Sc<sub>3</sub>ZrN<sub>3</sub> in Cm, spin-orbit: if heavy by linear response in r2SCAN -> r2SCAN electron-phonon coupling constant λ including any spin-orbit correction 0.51
Sc<sub>2</sub>ZrC<sub>4</sub> in P4/mmm, spin-orbit: if heavy by linear response in r2SCAN -> r2SCAN electron-phonon coupling constant λ including any spin-orbit correction 0.41
Ba<sub>2</sub>Ni<sub>2</sub>Cu in Cmce by linear response in r2SCAN -> r2SCAN electron-phonon coupling constant λ including any spin-orbit correction 0.42
MoTc<sub>2</sub>Si in P4/mmm, spin-orbit: if heavy by linear response in r2SCAN -> r2SCAN electron-phonon coupling constant λ including any spin-orbit correction 0.47
Cu by linear response in r2SCAN -> r2SCAN electron-phonon coupling constant λ including any spin-orbit correction 0.13
BaCuGe in P6<sub>3</sub>/mmc, spin-orbit: if heavy by linear response in r2SCAN -> r2SCAN electron-phonon coupling constant λ including any spin-orbit correction 0.45
La<sub>2</sub>Y in P6<sub>3</sub>/mmc, spin-orbit: if heavy by linear response in r2SCAN (remark: relaxed again to a volume 9% larger than its try's) -> r2SCAN electron-phonon coupling constant λ including any spin-orbit correction 2.59